Simulation summary

We ran binary-encounter-Bethe (BEB) theory on Hartree-Fock orbitals with an ωB97M-V threshold on gaseous BMe2(hfac) (name: (hexafluoroacetylacetonato)dimethylborane) (remark: not checked against measurements) and found that its ⟨σ_ion v⟩ for Maxwellian electrons at kT_e = 2 eV is 1.8e-16 m³/s, its ⟨σ_ion v⟩ for Maxwellian electrons at kT_e = 3 eV is 1.8e-15 m³/s, its ⟨σ_ion v⟩ for Maxwellian electrons at kT_e = 5 eV is 1.5e-14 m³/s and its ⟨σ_ion v⟩ for Maxwellian electrons at kT_e = 10 eV is 1e-13 m³/s.
We ran HSE06 hybrid DFT on the Mg_Si–Mg_Si pair in 4H-SiC (4H polytype, charge 0, spin 2, on the hexagonal site of Si and the quasi-cubic site of Si, about C1 symmetry, nucleus: Mg with 4 C at 2.06 to 2.13 Å, part of the defect, 2.06 Å from the atom with the most spin) (remark: a state with opposed spins is lower; the ground state is unsure) and found that its ²⁵Mg quadrupolar coupling constant C_Q is -7.38 MHz, its asymmetry of the EFG tensor is 0.50, its N↑ − N↓ in the atom's Voronoi cell is 0.137 electrons, its s contribution to the site's PAW-sphere spin magnetisation is -0.008 electrons, its l = 1 component of the spin population in the atom's PAW sphere is 0.049 electrons and its atomic d spin population ρ_d (PAW sphere) is 0.020 electrons.
We ran r2SCAN+rVV10 on AlN in the flat-layer P6_3/mmc-type hexagonal structure (planarity imposed), with B on 4.17% and Lu on 4.17% of cation sites (fully relaxed Al₄₄B₂Lu₂N₄₈ supercell, one special quasi-random structure) and found that its effective coordination number (ECN) of N is 4.1 and its d_mean(N), bond length is 1.909 Å.
We ran r2SCAN meta-GGA on an isolated [0001] nanowire with a diameter of 0.58 nm, made of Ti (P6₃/mmc, no. 194) (7 atoms in one repeat length) (remark: this method missed its lab check on elements' work functions; partly reconstructed from the ideal cut; magnetic here, unlike the bulk, perhaps spuriously; counted from a Fermi level inside its gap) and found that its workfunction ϕ is 3.21 eV.
When loss of CH₃C(CH₂)CH₃ from adsorbed Zr(CH₃C(CH₂)CH₃)Cl₃, giving ZrCl₃* + CH₃C(CH₂)CH₃* on Al-terminated D023-ZrAl₃(110) is calculated with rev-vdW-DF2 (remark: this method missed its lab check), the intrinsic activation energy of the surface step, from the adsorbed reactant is 1.22 eV.
When La on Zr's site next to Y on Zr's site in HfZrO4 (Pc) (polar orthorhombic phase, Hf and Zr in alternate (001) planes, charge -1, spin 1/2, about C1 symmetry, nucleus: Zr with 7 O at 2.05 to 2.21 Å, 3.11 Å from the atom with the most spin) is calculated with DD-PBE0 on HSE06 geometries (remark: this charge is never the stable one), the ⁹¹Zr quadrupole coupling constant C_Q is 12.3 MHz and the N↑ − N↓ in the atom's Voronoi cell is -0.006 electrons.
When one impact of a neutral 25 eV Ar atom on two-dimensional WSe₂ monolayer (incident along the surface normal, impact point 0.1 Å from the centre of the widest gap among the topmost atoms, path 1.81 Å from one top Se and 1.94 Å from another top Se, substrate at 0 K) is calculated with r2SCAN molecular dynamics (remark: not checked against measurements; one trajectory, not a mean), the reflected Ar kinetic energy is 4.86 eV, the final-to-initial energy ratio of scattered Ar is 19.4 %, the θ_out of reflected Ar w.r.t. the surface normal is 1 ° and the angle through which the reflected Ar projectile is deflected from its original direction is 179 °.
We ran r2SCAN meta-GGA on O vacancy in the vicinity of the a-SiO₂/a-Al₂O₃ interface (0.5 Å into the amorphous SiO2 from interface 1, total charge +2, reaction: H in the O vacancy + H on a nearby anion → the vacancy + H2) (remark: one path at one site in one model; an end point may not be fully relaxed; the products have a lower arrangement; only H's modes are counted; not checked against measurements) and found that its zero-point energy correction to the forward activation energy, with hydrogen is -0.161 eV, its ZPE(TS) − ZPE(initial state), D isotope is -0.114 eV, its ΔZPE‡_rev (H) is 0.059 eV, its ZPE correction to the reverse activation energy (D) is 0.042 eV, its ZPE(final state) − ZPE(initial state), H isotope is -0.220 eV and its reaction-energy shift from zero-point motion for ²H is -0.156 eV.